First-principles data

r2SCAN on HSE06 geometries run on zinc-blende GaAs (F-43m), Pd on Ga's site, charge 0, spin 3/2, about Td symmetry, nucleus: As with 4 Ga at 2.45 to 2.46 Å, 10.12 Å from the atom with the most spin, mean of 12 alike (remark: the ground state is unsure; the isotropic part lacks core polarization; in a test radical the isotropic part was over 25% off the all-electron value) finished: ⁷⁵As isotropic hyperfine coupling constant a_iso = 4.35 MHz, b(⁷⁵As) (anisotropic hf term, A∥ = a + 2b) = 0.88 MHz
DD-PBE0 on HSE06 geometries run on hexagonal gallium mononitride, hydrogen–arsenic complex (Hᵢ–As_N), charge 0, spin 1/2, about Cs symmetry, nucleus: As with 4 Ga at 2.27 to 2.30 Å, part of the defect, 3.21 Å from the atom with the most spin (remark: this charge is never the stable one; the isotropic part lacks core polarization) finished: ⁷⁵As isotropic hyperfine coupling constant a_iso = 8.33 MHz, b(⁷⁵As) (anisotropic hf term, A∥ = a + 2b) = 0.41 MHz
DD-PBE0 on HSE06 geometries run on alpha-quartz SiO2 (P3221), As on Si's site next to Hf on Si's site, charge 0, spin 1/2, about C1 symmetry, nucleus: As with 4 O at 1.72 to 1.86 Å, part of the defect and with the most spin (remark: this charge is never the stable one; the isotropic part lacks core polarization) finished: ⁷⁵As isotropic hyperfine coupling constant a_iso = 4167 MHz, b(⁷⁵As) (anisotropic hf term, A∥ = a + 2b) = 116 MHz
r2SCAN on HSE06 geometries run on rutile germanium(IV) oxide (P4₂/mnm), vacancy–arsenic complex (Va_Ge–As_Ge), charge -2, spin 1/2, about C1 symmetry, nucleus: As with 6 O at 1.71 to 1.93 Å, part of the defect, 4.41 Å from the atom with the most spin (remark: the isotropic part lacks core polarization; in a test radical the isotropic part was over 25% off the all-electron value) finished: ⁷⁵As isotropic hyperfine coupling constant a_iso = -1.33 MHz, b(⁷⁵As) (anisotropic hf term, A∥ = a + 2b) = 0.13 MHz